* Hf$_{0.5}$Zr$_{0.5}$O$_2$ (polar orthorhombic Pca2₁) doped with Sm on 6.25% of the cation sublattice and charge-balanced by vacancies on 1.56% of O sites, relaxed lattice parameters and positions (zero stress), one Hf$_{15}$Zr$_{15}$Sm$_2$O$_{63}$ SQS, no configurational averaging: r2SCAN mean static dielectric constant at fixed strain 24.0, ε$_{11}$^S (static, a = long axis) 20.7, strain-clamped static dielectric constant ε$_{bb}$ 25.4, ε$_{cc}$(0) at fixed strain, c being the polar axis 26.0
* polar orthorhombic Hf$_{0.5}$Zr$_{0.5}$O$_2$ (space group Pca2₁), (001) film, ε$_{xx}$ = ε$_{yy}$ = +3%, single SQS cell (Hf$_{16}$Zr$_{16}$O$_{64}$): r2SCAN (remark: not checked against measurements) mean static dielectric constant at fixed strain 28.5, κ along the surface normal of the film (static, fixed strain) 29.2, one third of the trace of the optical dielectric tensor 4.84, ε$_{11}$^S (static, a = long axis) 21.4, strain-clamped static dielectric constant ε$_{bb}$ 34.9, ε$_{cc}$(0) at fixed strain, c being the polar axis 29.2
* tetragonal (P42/nmc) Hf0.5Zr0.5O2 with Y on 12.5% of the cation sites and compensating vacancies on 3.12% of the O sites, clamped to the polar phase's (111) plane at 0% biaxial strain, in its own lowest orientation, one quasi-random Hf14Zr14Y4O62 cell: r2SCAN+rVV10 (remark: this method missed its lab check; the tetragonal cell is distorted, and is tetragonal only on average) mean static dielectric constant at fixed strain 26.5, static ε$_{zz}$ at fixed strain, z along the film normal and the fourfold axis at about 55° to z 25.8, lowest principal clamped static permittivity ε^S 25.4, ε$_2$^S (static, ε$_1$^S ≤ ε$_2$^S ≤ ε$_3$^S, principal values) 26.0, greatest principal value of the static relative permittivity tensor at zero strain change 28.1
* monoclinic (P21/c) Hf0.5Zr0.5O2 with Ce on 12.5% of the cation sites, clamped to the polar phase's (111) plane at +2% biaxial strain, in its own lowest orientation, one quasi-random Hf14Zr14Ce4O64 cell: r2SCAN (remark: not checked against measurements) mean static dielectric constant at fixed strain 22.5, ε$_⊥$ at constant strain (long axis ≈55°, twofold axis ≈55° to the film normal, normal within the obtuse monoclinic angle) 23.3, one third of the trace of the optical dielectric tensor 5.11, lowest principal clamped static permittivity ε^S 19.6, ε$_2$^S (static, ε$_1$^S ≤ ε$_2$^S ≤ ε$_3$^S, principal values) 23.4, greatest principal value of the static relative permittivity tensor at zero strain change 24.5
* perovskite CaTiO3 with 1 Ti for Ca and 1 Ca vacancy in 8 formula units, lowest arrangement found, stress-free, space group Pmm2, pseudocubic axes a ≤ b ≤ c, single domain at 0 K and fixed strain: PBEsol (remark: the same calculation in r2SCAN+rVV10 missed its lab check; a very soft mode makes the permittivity uncertain along one axis; the cell is polar, so this may be a frozen ferroelectric's response; r2SCAN+rVV10 overestimates undoped CaTiO3's permittivity) mean static relative permittivity 115, zero-frequency relative permittivity along a 196, static dielectric tensor component ε$_{bb}$ 118, static dielectric tensor component ε$_{cc}$ 29.9
* tetragonal P42/nmc Hf$_{0.5}$Zr$_{0.5}$O$_2$ with Si substituting 6.25% of the cations, ε$_{xx}$ = ε$_{yy}$ = 0% referred to the polar phase's (001) plane, this phase's own lowest-energy orientation, one SQS realization, Hf$_{15}$Zr$_{15}$Si$_2$O$_{64}$: PBEsol (remark: the same calculation in r2SCAN+rVV10 missed its lab check; the tetragonal cell is distorted, and is tetragonal only on average; linear only in small fields) mean static dielectric constant at fixed strain 32.0, static ε^S$_{33}$ in the film frame, with the fourfold axis in the film plane 36.7, lowest principal clamped static permittivity ε^S 20.1, ε$_2$^S (static, ε$_1$^S ≤ ε$_2$^S ≤ ε$_3$^S, principal values) 31.8, greatest principal value of the static relative permittivity tensor at zero strain change 44.1
* cation–anion co-doped tetragonal HfO$_2$ (P42/nmc) with Nb on 12.5% of cation sites and N on 6.25% of anion sites, relaxed lattice parameters and positions (zero stress), one Hf$_{28}$Nb$_4$O$_{60}$N$_4$ SQS, no configurational averaging: LDA (remark: the same calculation in r2SCAN+rVV10 missed its lab check; the tetragonal cell is distorted, and is tetragonal only on average) mean static dielectric constant at fixed strain 54.6, lowest principal clamped static permittivity ε^S 19.6, ε$_2$^S (static, ε$_1$^S ≤ ε$_2$^S ≤ ε$_3$^S, principal values) 62.8, greatest principal value of the static relative permittivity tensor at zero strain change 81.5
* Sc-doped tetragonal (P42/nmc) Hf$_{0.5}$Zr$_{0.5}$O$_2$ with Sc on 12.5% of cation sites and compensating vacancies on 3.12% of O sites, ε$_{xx}$ = ε$_{yy}$ = -2% referred to the polar phase's (111) plane, this phase's own lowest-energy orientation, one SQS realization, Hf$_{14}$Zr$_{14}$Sc$_4$O$_{62}$: r2SCAN (remark: the same calculation in r2SCAN+rVV10 missed its lab check; the tetragonal cell is distorted, and is tetragonal only on average) mean static dielectric constant at fixed strain 28.1, static ε$_{zz}$ at fixed strain, z along the film normal and the fourfold axis at about 55° to z 29.7, lowest principal clamped static permittivity ε^S 21.5, ε$_2$^S (static, ε$_1$^S ≤ ε$_2$^S ≤ ε$_3$^S, principal values) 30.0, greatest principal value of the static relative permittivity tensor at zero strain change 32.8
* tetragonal (P42/nmc) Hf0.5Zr0.5O2 with Mg on 3.12% of the cation sites and compensating vacancies on 1.56% of the O sites, clamped to the polar phase's (111) plane at -1% biaxial strain, in its own lowest orientation, one quasi-random Zr16Hf15MgO63 cell: LDA (remark: the same calculation in r2SCAN+rVV10 missed its lab check; the tetragonal cell is distorted, and is tetragonal only on average) mean static dielectric constant at fixed strain 44.8, static ε$_{zz}$ at fixed strain, z along the film normal and the fourfold axis at about 55° to z 55.1, lowest principal clamped static permittivity ε^S 22.2, ε$_2$^S (static, ε$_1$^S ≤ ε$_2$^S ≤ ε$_3$^S, principal values) 41.5, greatest principal value of the static relative permittivity tensor at zero strain change 70.7
* monoclinic HfO$_2$, space group P21/c, with Te substituted on 6.25% of the cation sublattice, relaxed lattice parameters and positions (zero stress), one Hf$_{30}$Te$_2$O$_{64}$ SQS, no configurational averaging: HSE06 mean static dielectric constant at fixed strain 17.8, lowest principal clamped static permittivity ε^S 15.5, ε$_2$^S (static, ε$_1$^S ≤ ε$_2$^S ≤ ε$_3$^S, principal values) 18.6, greatest principal value of the static relative permittivity tensor at zero strain change 19.4
* polar orthorhombic (Pca21) Hf$_{0.5}$Zr$_{0.5}$O$_2$ with Nb on 12.5% of the cation sites and N on 6.25% of the anion sites, relaxed lattice parameters and positions (zero stress), one Hf$_{14}$Zr$_{14}$Nb$_4$O$_{60}$N$_4$ SQS, no configurational averaging: r2SCAN mean static dielectric constant at fixed strain 26.4, ε$_{11}$^S (static, a = long axis) 22.2, strain-clamped static dielectric constant ε$_{bb}$ 28.4, ε$_{cc}$(0) at fixed strain, c being the polar axis 28.7
* perovskite CaTiO$_3$ with 1 Ti replaced by Sc and 1 O by F in a supercell of 8 formula units, most favorable arrangement found, cell and ions relaxed, space group P1, pseudo-cubic axes with a ≤ b ≤ c, monodomain fixed-strain response at 0 K: LDA (remark: the same calculation in r2SCAN+rVV10 missed its lab check; functionals disagree on how polar it is; the cell is polar, so this may be a frozen ferroelectric's response; r2SCAN+rVV10 overestimates undoped CaTiO3's permittivity) mean static relative permittivity 172, zero-frequency relative permittivity along a 105, static dielectric tensor component ε$_{bb}$ 211, static dielectric tensor component ε$_{cc}$ 201
* perovskite SrTiO$_3$ with 1 Sr replaced by La and 1 Ti by Al in a supercell of 4 formula units, (110) film, 0% biaxial misfit strain, most stable of the configurations tested, P1 phase, pseudocubic frame with a ≤ b, mechanically clamped single domain at 0 K: r2SCAN+rVV10 with PBEsol's Born charges and ε∞ (remark: this method missed its lab check; a very soft mode makes the permittivity uncertain normal to the film; for one orientation of the dopants; the cell is polar, so this may be a frozen ferroelectric's response; its symmetry isn't settled; omits the quantum motion that keeps real SrTiO3 non-polar) mean static relative permittivity 137, static k value in the film thickness direction 185, zero-frequency relative permittivity along a 99.1, static dielectric tensor component ε$_{bb}$ 259, static dielectric tensor component ε$_{cc}$ 54.0
* monoclinic (P21/c) ZrO2 with Ga on 6.25% of the cation sites and compensating vacancies on 1.56% of the O sites, clamped to the polar phase's (001) plane at -1% biaxial strain, in its own lowest orientation, one quasi-random Zr30Ga2O63 cell: r2SCAN (remark: not checked against measurements) mean static dielectric constant at fixed strain 19.6, static ε$_{zz}$ at fixed strain, z along the film normal, the long axis along z and the twofold axis normal to z 16.9, one third of the trace of the optical dielectric tensor 4.81, lowest principal clamped static permittivity ε^S 16.4, ε$_2$^S (static, ε$_1$^S ≤ ε$_2$^S ≤ ε$_3$^S, principal values) 20.8, greatest principal value of the static relative permittivity tensor at zero strain change 21.7
* tetragonal P42/nmc HfO$_2$ with Sn substituting 25% of the cations, relaxed lattice parameters and positions (zero stress), one Hf$_{24}$Sn$_8$O$_{64}$ SQS, no configurational averaging: HSE06 (remark: the same calculation in r2SCAN+rVV10 missed its lab check; the tetragonal cell is distorted, and is tetragonal only on average) mean static dielectric constant at fixed strain 35.9, lowest principal clamped static permittivity ε^S 15.9, ε$_2$^S (static, ε$_1$^S ≤ ε$_2$^S ≤ ε$_3$^S, principal values) 35.3, greatest principal value of the static relative permittivity tensor at zero strain change 56.5
* Ca-doped monoclinic ZrO$_2$ (P21/c) with Ca on 3.12% of cation sites and charge-compensating vacancies on 1.56% of O sites, ε$_{xx}$ = ε$_{yy}$ = -3% referred to the polar phase's (001) plane, this phase's own lowest-energy orientation, one SQS realization, Zr$_{31}$CaO$_{63}$: r2SCAN+rVV10 (remark: not checked against measurements) mean static dielectric constant at fixed strain 18.3, static ε$_{zz}$ at fixed strain, z along the film normal, the long axis along z and the twofold axis normal to z 16.0, one third of the trace of the optical dielectric tensor 4.86, lowest principal clamped static permittivity ε^S 15.8, ε$_2$^S (static, ε$_1$^S ≤ ε$_2$^S ≤ ε$_3$^S, principal values) 19.1, greatest principal value of the static relative permittivity tensor at zero strain change 20.2
* (Si, Ce)-codoped t-HfO$_2$ (P42/nmc) with dopants on 6.25% and 6.25% of cation sites, respectively, relaxed lattice parameters and positions (zero stress), one Hf$_{28}$Si$_2$Ce$_2$O$_{64}$ SQS, no configurational averaging: r2SCAN+rVV10 (remark: this method missed its lab check; the tetragonal cell is distorted, and is tetragonal only on average; the cell is held, and may deform if free; linear only in small fields) mean static dielectric constant at fixed strain 42.0, lowest principal clamped static permittivity ε^S 19.2, ε$_2$^S (static, ε$_1$^S ≤ ε$_2$^S ≤ ε$_3$^S, principal values) 48.4, greatest principal value of the static relative permittivity tensor at zero strain change 58.3
* polar orthorhombic (Pca21) ZrO2 with N on 3.12% of the anion sites and compensating vacancies on 1.56% of the O sites, stress-free, Zr32O61N2 cell: PBEsol mean static dielectric constant at fixed strain 26.3, ε$_{11}$^S (static, a = long axis) 22.8, strain-clamped static dielectric constant ε$_{bb}$ 27.9, ε$_{cc}$(0) at fixed strain, c being the polar axis 28.1
* Hf$_{0.75}$Zr$_{0.25}$O$_2$ in the polar orthorhombic phase (space group Pca2_1, No. 29) with uncompensated V_O on 6.25% of O sites, relaxed lattice parameters and positions (zero stress), one Hf$_{24}$Zr$_8$O$_{60}$ SQS, no configurational averaging: PBEsol (remark: not checked against measurements) mean static dielectric constant at fixed strain 24.3, one third of the trace of the optical dielectric tensor 6.41, ε$_{11}$^S (static, a = long axis) 21.4, strain-clamped static dielectric constant ε$_{bb}$ 26.6, ε$_{cc}$(0) at fixed strain, c being the polar axis 24.8
* P42/nmc ZrO$_2$ with 12.5 cation% Si layered plane by plane into adjacent cation planes normal to the polar phase's c-axis, Zr$_{28}$Si$_4$O$_{64}$ supercell, zero stress: PBEsol (remark: the same calculation in r2SCAN+rVV10 missed its lab check; the tetragonal cell is distorted, and is tetragonal only on average) mean static dielectric constant at fixed strain 33.4, lowest principal clamped static permittivity ε^S 20.5, ε$_2$^S (static, ε$_1$^S ≤ ε$_2$^S ≤ ε$_3$^S, principal values) 36.8, greatest principal value of the static relative permittivity tensor at zero strain change 42.8
* Ga-doped monoclinic Hf$_{0.5}$Zr$_{0.5}$O$_2$ (P21/c) with Ga on 12.5% of cation sites and charge-compensating vacancies on 3.12% of O sites, ε$_{xx}$ = ε$_{yy}$ = +2% referred to the polar phase's (001) plane, this phase's own lowest-energy orientation, one SQS realization, Hf$_{14}$Zr$_{14}$Ga$_4$O$_{62}$: LDA (remark: not checked against measurements) mean static dielectric constant at fixed strain 17.9, ε$_{zz}$(0) at fixed strain, z along the film normal, long and twofold axes perpendicular to z 19.9, one third of the trace of the optical dielectric tensor 4.98, lowest principal clamped static permittivity ε^S 15.9, ε$_2$^S (static, ε$_1$^S ≤ ε$_2$^S ≤ ε$_3$^S, principal values) 17.9, greatest principal value of the static relative permittivity tensor at zero strain change 19.9
* perovskite BaTiO$_3$ with 6 Ti replaced by Hf in a supercell of 8 formula units, one quasi-random cell, stress-free, space group Pmc21, pseudocubic axes a ≤ b ≤ c, single domain at 0 K and fixed strain: LDA (remark: the same calculation in r2SCAN+rVV10 missed its lab check; the cell is polar, so this may be a frozen ferroelectric's response; its symmetry isn't settled) mean static relative permittivity 58.5, zero-frequency relative permittivity along a 69.6, static dielectric tensor component ε$_{bb}$ 69.7, static dielectric tensor component ε$_{cc}$ 36.2
* tetragonal (P42/nmc) HfO2 with Er on 6.25% of the cation sites and compensating vacancies on 1.56% of the O sites, stress-free, one quasi-random Hf30Er2O63 cell: r2SCAN+rVV10 (remark: this method missed its lab check; linear only in small fields; functionals disagree widely) mean static dielectric constant at fixed strain 57.3, lowest principal clamped static permittivity ε^S 19.8, ε$_2$^S (static, ε$_1$^S ≤ ε$_2$^S ≤ ε$_3$^S, principal values) 73.6, greatest principal value of the static relative permittivity tensor at zero strain change 78.5
* TiO$_2$:Ga,Ta (rutile, 4 Ga_Ti + 4 Ta_Ti in 8 f.u.), lowest arrangement found, stress-free, space group P-421m, the ideal rutile cell's axes a ≤ b, single domain at 0 K and fixed strain: r2SCAN+rVV10 with PBEsol's Born charges and ε∞ (remark: this method missed its lab check; undoped rutile TiO2 comes out much too soft) mean static relative permittivity 30.5, zero-frequency relative permittivity along a 34.1, static dielectric tensor component ε$_{bb}$ 34.1, static dielectric tensor component ε$_{cc}$ 23.3
* perovskite CaHfO3, (001) film at 0% biaxial strain, space group P21/m, pseudocubic axes a ≤ b, single domain at 0 K and fixed strain: LDA (remark: not checked against measurements; functionals give different space groups) mean static relative permittivity 28.9, static k value in the film thickness direction 23.9, zero-frequency relative permittivity along a 23.6, static dielectric tensor component ε$_{bb}$ 39.3, static dielectric tensor component ε$_{cc}$ 23.9
* Al,Ta-codoped polar orthorhombic HfO$_2$ (Pca2₁) with 6.25% Al and 6.25% Ta on the cation sites, (001) film, ε$_{xx}$ = ε$_{yy}$ = 0%, single SQS cell (Hf$_{28}$Al$_2$Ta$_2$O$_{64}$): r2SCAN+rVV10 (remark: not checked against measurements) mean static dielectric constant at fixed strain 21.8, κ along the surface normal of the film (static, fixed strain) 23.0, one third of the trace of the optical dielectric tensor 4.72, ε$_{11}$^S (static, a = long axis) 18.6, strain-clamped static dielectric constant ε$_{bb}$ 23.7, ε$_{cc}$(0) at fixed strain, c being the polar axis 23.0
* polar orthorhombic (Pca21) Hf$_{0.5}$Zr$_{0.5}$O$_2$ with Nb on 6.25% of the cation sites and N on 3.12% of the anion sites, relaxed lattice parameters and positions (zero stress), one Hf$_{15}$Zr$_{15}$Nb$_2$O$_{62}$N$_2$ SQS, no configurational averaging: r2SCAN+rVV10 mean static dielectric constant at fixed strain 24.2, ε$_{11}$^S (static, a = long axis) 20.5, strain-clamped static dielectric constant ε$_{bb}$ 26.1, ε$_{cc}$(0) at fixed strain, c being the polar axis 26.1
* periodic stack of TiO$_2$ and HfO$_2$ (100) layers sharing one rutile lattice, 3 and 1 cation planes in turn, stress-free, space group P2, the ideal rutile cell's axes, single domain at 0 K and fixed strain: LDA (remark: the same calculation in r2SCAN+rVV10 missed its lab check; the cell is polar, so this may be a frozen ferroelectric's response; undoped rutile TiO2 comes out much too soft) mean static relative permittivity 115, static dielectric constant along the stacking direction 71.1, zero-frequency relative permittivity along a 71.1, static dielectric tensor component ε$_{bb}$ 82.9, static dielectric tensor component ε$_{cc}$ 192
* Y-doped tetragonal (P42/nmc) HfO$_2$ with Y on 6.25% of cation sites and compensating vacancies on 1.56% of O sites, ε$_{xx}$ = ε$_{yy}$ = +2% referred to the polar phase's (111) plane, this phase's own lowest-energy orientation, one SQS realization, Hf$_{30}$Y$_2$O$_{63}$: r2SCAN+rVV10 (remark: this method missed its lab check; the tetragonal cell is distorted, and is tetragonal only on average) mean static dielectric constant at fixed strain 27.3, static ε$_{zz}$ at fixed strain, z along the film normal and the fourfold axis at about 55° to z 23.9, lowest principal clamped static permittivity ε^S 19.2, ε$_2$^S (static, ε$_1$^S ≤ ε$_2$^S ≤ ε$_3$^S, principal values) 28.0, greatest principal value of the static relative permittivity tensor at zero strain change 34.6
* polar orthorhombic (Pca21) HfO2 with Y on 6.25% of the cation sites and Nb on 6.25% of the cation sites, (001) film at 0% biaxial strain, one quasi-random Hf28Y2Nb2O64 cell: PBEsol (remark: not checked against measurements) mean static dielectric constant at fixed strain 23.6, κ along the surface normal of the film (static, fixed strain) 23.5, one third of the trace of the optical dielectric tensor 5.23, ε$_{11}$^S (static, a = long axis) 21.0, strain-clamped static dielectric constant ε$_{bb}$ 26.2, ε$_{cc}$(0) at fixed strain, c being the polar axis 23.5
* perovskite SrTiO$_3$ with 4 Sr replaced by Ca in a supercell of 8 formula units, one quasi-random cell, (001) film at -3% biaxial strain, space group P42mc, pseudocubic axes a ≤ b, single domain at 0 K and fixed strain: LDA (remark: the same calculation in r2SCAN+rVV10 missed its lab check; the perovskite cell's tilts and polarity may come from its cation order; for one orientation of the dopants; the cell is polar, so this may be a frozen ferroelectric's response; omits the quantum motion that keeps real SrTiO3 non-polar) mean static relative permittivity 42.5, static k value in the film thickness direction 32.6, zero-frequency relative permittivity along a 47.4, static dielectric tensor component ε$_{bb}$ 47.4, static dielectric tensor component ε$_{cc}$ 32.6
* rutile TiO$_2$ supercell (8 formula units) with 1 Hf substituting for Ti, film orientation: (001), biaxial strain: 0%, SG: C2/m, axes: ideal rutile cell, a ≤ b, T: 0 K, single domain, constant strain: PBEsol (remark: the same calculation in r2SCAN+rVV10 missed its lab check; undoped rutile TiO2 comes out much too soft) mean static relative permittivity 244, static k value in the film thickness direction 320, zero-frequency relative permittivity along a 206, static dielectric tensor component ε$_{bb}$ 206, static dielectric tensor component ε$_{cc}$ 320